Compound & Space group & System & Functional & Peak relaxation-time-normalized power factor at 300 K [×10¹⁰ W/(m K² s)] & Peak relaxation-time-normalized power factor at 600 K [×10¹⁰ W/(m K² s)] & Peak relaxation-time-normalized power factor at 900 K [×10¹⁰ W/(m K² s)] \\
\hline
Ca3Al3NbSi2O14 & P321 & electrons & HSE06+SOC & 13 & 17 & 15 \\